First-principles data

Q: What does HSE06 give for tetragonal MoFeSe₄Cl (P4/nmm, tetragonal)?
A: The calculated energy gap is 0.00 eV.

Q: What does HSE06 give for monoclinic BaTeF₆ (C2/m, monoclinic)?
A: The calculated energy gap is 5.64 eV.

Q: What does r²SCAN+D3(BJ) give for monoclinic C₆H₆N₂O₄S (Cc, monoclinic) (at 4.5 gigapascals)?
A: The calculated energy gap is 2.56 eV.

Q: What does HSE06 give for Ge2TeSe6 (C2/m) (+0.8% biaxial strain in the (010) plane)?
A: The calculated energy gap is 0.00 eV.

Q: What does HSE06 give for monoclinic VKS₂O₈ (C2/m, monoclinic)?
A: The calculated energy gap is 2.82 eV.

Task: estimate the SOGGA11 result for W2CrMn (Fm-3m) (on the lattice of V2CrMn).
Answer: calculated energy gap 0.00 eV

Task: estimate the HSE06 result for cubic Cs₂SiH₆ (Fm3̄m, cubic) ([001] axis strained uniaxially by -2%).
Answer: calculated energy gap 3.41 eV

Q: What does HSE06@PBE give for BaAl2ZrO6 (R32) (at 6 GPa)?
A: The calculated energy gap is 5.02 eV.

Task: estimate the HSE06 result for trigonal PbGeSeO₆ (P312, trigonal) (in the PbGeTeO₆ lattice).
Answer: calculated energy gap 2.80 eV

Q: What does r²SCAN50 give for orthorhombic ScB₂YN₄ (Pmm2, orthorhombic)?
A: The calculated energy gap is 4.17 eV.

Q: What does HSE06@PBE give for trigonal AlIn₂N₃ (P3m1, trigonal) ([0001] axis strained uniaxially by +1%)?
A: The calculated energy gap is 1.24 eV.

Task: estimate the LDA result for LaCuN3 (R-3m) (on the lattice of LaCuO3).
Answer: calculated energy gap 0.00 eV

Task: estimate the LDA result for Sc2Pt6B (Fm-3m).
Answer: calculated energy gap 0.00 eV

Q: What does PBEsol+DMFT give for inverse perovskite AlTi₃N?
A: The calculated energy gap is 0.00 eV.

Q: What does HSE06 give for monoclinic GaFeInF₆ (C2, monoclinic) (all spins aligned parallel)?
A: The calculated energy gap is 3.48 eV.

Q: What does HSE06 give for orthorhombic Sn₂BiScPb₂O₉ (Cmmm, orthorhombic)?
A: The calculated energy gap is 3.13 eV.

Q: What does HSE06 give for Mn2SiGe (P21) (+1.6% biaxial strain in the (001) plane, other dimensions held)?
A: The calculated energy gap is 0.00 eV.

Task: estimate the HSE06 result for monoclinic ordered Al₀.₇₅Ga₀.₂₅P₀.₂₅As₀.₇₅ (Cm, monoclinic).
Answer: calculated energy gap 2.09 eV

Q: What does HSE06+D3(BJ) give for monoclinic C₁₂H₈AuN₅O₃ (C2, monoclinic) (-1.5% (001) biaxial strain)?
A: The calculated energy gap is 2.32 eV.

Q: What does HSE06 give for tetragonal K₂GeBr₆ (I4/m, tetragonal)?
A: The calculated energy gap is 2.22 eV.

Task: estimate the LDA result for tetragonal CO₂ (P4₂/mnm, tetragonal).
Answer: calculated energy gap 6.34 eV

Q: What does optPBE-vdW give for Co4Rh (I4/m)?
A: The calculated energy gap is 0.00 eV.

Q: What does PBEsol give for tetragonal TaLaO₄ (I4₁/a, tetragonal) (at 5 gigapascals)?
A: The calculated energy gap is 4.52 eV.

Q: What does HSEsol give for monoclinic OsKRbO₂F₄ (Cm, monoclinic) (at 8 gigapascals)?
A: The calculated energy gap is 3.10 eV.

Q: What does PBEsol+U give for a nanosheet of GdI₃?
A: The calculated energy gap is 1.79 eV.

Q: What does HSE06+D3 give for orthorhombic BiNS₂F₆ (Cmmm, orthorhombic) (strained +1.5% in shear between [100] and [010])?
A: The calculated energy gap is 3.07 eV.

Q: What does HISS give for MnFe (P-6m2) (P-6m2 order with 64% unlike pairs)?
A: The calculated energy gap is 0.00 eV.

Task: estimate the r²SCAN+D3(BJ) result for trigonal Mo₃S₅Se (P3m1, trigonal).
Answer: calculated energy gap 0.68 eV

Q: What does r²SCAN+D3(BJ) give for rhombohedral NdHI₂ (R3m, rhombohedral) (in the LaHI₂ lattice)?
A: The calculated energy gap is 1.23 eV.

Task: estimate the DD-r²SCANH result for rhombohedral PbRbCl₃ (R3̄, rhombohedral).
Answer: calculated energy gap 6.16 eV

Task: estimate the HSE06+D3 result for n-decane (C₁₀H₂₂) (at 2 gigapascals).
Answer: calculated energy gap 8.15 eV

Task: estimate the HSE06 result for cubic SnFeRuZr (F4̄3m, cubic).
Answer: calculated energy gap 1.27 eV